DFT results

loss of one O atom from adsorbed O3 to the Ir(211) surface, leaving O2* and O*, at an oxygen precoverage of 9.1 atoms per nm², 1.09 nm² surface supercell by harmonic transition-state theory on RPBE//rev-vdW-DF2 (remark: the layer rearranges into a higher form than its reference, and a lower one may exist; an adsorbed state may be short-lived; it may split as it lands; the layer has a lower arrangement that the search missed; the search may have missed a lower arrangement of the layer; no saddle, as the path falls straight to the products) → log10 of the forward rate coefficient in s⁻¹ at 200 °C 10.3, log10 of the forward rate coefficient in s⁻¹ at 300 °C 10.6, log10 of the forward rate coefficient in s⁻¹ at 400 °C 10.9
reaction Al(N(CH3)2)(CH3O)* → Al(N(CH3)2)* + CH3O* on Al-terminated D023-ZrAl3(110) by harmonic transition-state theory on RPBE//rev-vdW-DF2 → log10 of the forward rate coefficient in s⁻¹ at 200 °C 5.3, log10 of the forward rate coefficient in s⁻¹ at 300 °C 6.7, log10 of the forward rate coefficient in s⁻¹ at 400 °C 7.7, lg(k_rev/s⁻¹) at 300 °C, site-normalised, unit coverages 8.3
N2O* → NO* + N* step on Mo(110) with a PhCH3 precoverage of 1.1 nm⁻², 1.75 nm² surface supercell by harmonic transition-state theory on optB88-vdW//rev-vdW-DF2 (remark: the same calculation in rev-vdW-DF2 missed its lab check on clean surfaces' barriers; an adsorbed state may be short-lived; it may split as it lands) → log10 of the forward rate coefficient in s⁻¹ at 200 °C 13.0, log10 of the forward rate coefficient in s⁻¹ at 300 °C 13.1, log10 of the forward rate coefficient in s⁻¹ at 400 °C 13.1
surface reaction Rh(CH2CHCH2)3(ads) → Rh(CH2CHCH2)2(ads) + CH2CHCH2(ads) on Rh(111) at an initial CH2CHCH2 coverage of 3.2 nm⁻², 1.57 nm² surface supercell by harmonic transition-state theory on rev-vdW-DF2 (remark: this method missed its lab check on clean surfaces' barriers; only an estimate, as no saddle converged; may be too fast, as any rise to the separated fragments isn't counted) → log10 of the forward rate coefficient in s⁻¹ at 200 °C 3.3, log10 of the forward rate coefficient in s⁻¹ at 300 °C 4.8, log10 of the forward rate coefficient in s⁻¹ at 400 °C 6.0, decadic logarithm of the reactive sticking coefficient at 300 °C in the absence of blocking by the layer -9.1
elementary step AlH(CH3)2* + * → AlH(CH3)* + CH3* on Al-terminated NiAl(100) by harmonic transition-state theory on RPBE//rev-vdW-DF2 (remark: the saddle has no imaginary mode on a rigid slab) → log10 of the forward rate coefficient in s⁻¹ at 200 °C 12.7, log10 of the forward rate coefficient in s⁻¹ at 300 °C 12.7, log10 of the forward rate coefficient in s⁻¹ at 400 °C 12.6, lg(k_rev/s⁻¹) at 300 °C, site-normalised, unit coverages 4.7, log10 of the reactive sticking probability at 300 °C 0.0
reaction CoCp(CO)2* → CoCp(CO)* + CO* on Si-terminated CoSi2(111) precovered with 3.4 (Cp) per nm², 1.49 nm² surface supercell by harmonic transition-state theory on optB88-vdW//rev-vdW-DF2 (remark: the same calculation in rev-vdW-DF2 missed its lab check on clean surfaces' barriers; the barrier may be far too high, as the path may not begin at the reactant's lowest pose; the layer rearranges into a higher form than its reference, and a lower one may exist; the search may have missed a lower arrangement of the layer; may be too fast, as any rise to the separated fragments isn't counted) → log10 of the forward rate coefficient in s⁻¹ at 200 °C -4.3, log10 of the forward rate coefficient in s⁻¹ at 300 °C -1.7, log10 of the forward rate coefficient in s⁻¹ at 400 °C 0.1, decadic logarithm of the reactive sticking coefficient at 300 °C in the absence of blocking by the layer -11.9
TaCl* decomposition into Ta* and Cl* on the Al-terminated (110) surface of Al3Ta precovered with 8.6 C atoms per nm², 1.4 nm² surface supercell by harmonic transition-state theory on r²SCAN+rVV10//rev-vdW-DF2 (remark: the same calculation in rev-vdW-DF2 missed its lab check on clean surfaces' barriers; the surface itself rearranges; the layer has a lower arrangement that the search missed; the saddle has no imaginary mode on a rigid slab; may include a further rebuilding of the surface) → log10 of the forward rate coefficient in s⁻¹ at 200 °C 1.0, log10 of the forward rate coefficient in s⁻¹ at 300 °C 3.0, log10 of the forward rate coefficient in s⁻¹ at 400 °C 4.3
the reaction Ru(MeCp)2* → Ru(cyclo[C(CH2)CHCHCHCH])(MeCp)* + H* on Ru(0001) precovered with 1.3 (MeCp) per nm², 1.59 nm² cell by harmonic transition-state theory on rev-vdW-DF2 (remark: this method missed its lab check on clean surfaces' barriers; may be too fast, as any rise to the separated fragments isn't counted) → log10 of the forward rate coefficient in s⁻¹ at 200 °C 7.7, log10 of the forward rate coefficient in s⁻¹ at 300 °C 8.7, log10 of the forward rate coefficient in s⁻¹ at 400 °C 9.4
bond-breaking step SiBrN(CH3)2* → N(CH3)2* + SiBr* on the Mo/Si-terminated (110) slab of tetragonal MoSi2 by harmonic transition-state theory on optB88-vdW//rev-vdW-DF2 (remark: the same calculation in rev-vdW-DF2 missed its lab check on barriers) → log10 of the forward rate coefficient in s⁻¹ at 200 °C 4.5, log10 of the forward rate coefficient in s⁻¹ at 300 °C 6.0, log10 of the forward rate coefficient in s⁻¹ at 400 °C 7.2, lg(k_rev/s⁻¹) at 300 °C, site-normalised, unit coverages 6.3
reaction Ru(chd)(CO)* → Ru(CO)* + chd* on Al/Ru-terminated RuAl(110), chd: 1,3-cyclohexadiene by harmonic transition-state theory on optB88-vdW//rev-vdW-DF2 (remark: the same calculation in rev-vdW-DF2 missed its lab check on barriers; the saddle has no imaginary mode on a rigid slab; close to its periodic image, so may depend on the cell's size; DFT didn't follow the whole path) → log10 of the forward rate coefficient in s⁻¹ at 200 °C 0.2, log10 of the forward rate coefficient in s⁻¹ at 300 °C 2.2, log10 of the forward rate coefficient in s⁻¹ at 400 °C 3.7, lg(k_rev/s⁻¹) at 300 °C, site-normalised, unit coverages 7.7
Si3H8* → SiH3SiH2SiH2* + H* step on a CoSi(100) slab with Co/Si termination and 1.3 iPr-amd per nm² already adsorbed, 1.56 nm² cell, iPr-amd: N,N'-diisopropylacetamidinate by harmonic transition-state theory on rev-vdW-DF2 (remark: this method missed its lab check on clean surfaces' barriers; an adsorbate has partly split; an adsorbed state may be short-lived; it may split as it lands; no saddle, as the path falls straight to the products) → log10 of the forward rate coefficient in s⁻¹ at 200 °C 10.9, log10 of the forward rate coefficient in s⁻¹ at 300 °C 11.3, log10 of the forward rate coefficient in s⁻¹ at 400 °C 11.5
CH3CH2CHC* → CH3CHCHC* + H* on Al/Cu-terminated η2-CuAl(001) (axes b < c < a) by harmonic transition-state theory on RPBE//rev-vdW-DF2 → log10 of the forward rate coefficient in s⁻¹ at 200 °C 1.2, log10 of the forward rate coefficient in s⁻¹ at 300 °C 3.2, log10 of the forward rate coefficient in s⁻¹ at 400 °C 4.6, lg(k_rev/s⁻¹) at 300 °C, site-normalised, unit coverages 4.1
splitting of surface-bound Si3H8 into adsorbed SiH3SiH2SiH2 and one hydrogen adatom on the silicon-terminated (112) face of tetragonal WSi2 precovered with 12.9 oxygen atoms per square nanometer, 1.24 nm² surface supercell by harmonic transition-state theory on RPBE//rev-vdW-DF2 (remark: the surface itself rearranges; it may split as it lands; may include a further rebuilding of the surface; the reactant is unbound in this method, so this means little) → log10 of the forward rate coefficient in s⁻¹ at 200 °C -1.4, log10 of the forward rate coefficient in s⁻¹ at 300 °C 1.1, log10 of the forward rate coefficient in s⁻¹ at 400 °C 2.8
elementary step Ta(CH3)2(NH2)Cl2(ad) → Ta(CH3)(NH2)Cl2(ad) + CH3(ad) on ε-TaN(10-11) terminated by N atoms by harmonic transition-state theory on r²SCAN+rVV10//rev-vdW-DF2 (remark: the same calculation in rev-vdW-DF2 missed its lab check on barriers; a bond is so stretched that an adsorbate may be little more than its pieces) → log10 of the forward rate coefficient in s⁻¹ at 200 °C 10.6, log10 of the forward rate coefficient in s⁻¹ at 300 °C 11.1, log10 of the forward rate coefficient in s⁻¹ at 400 °C 11.4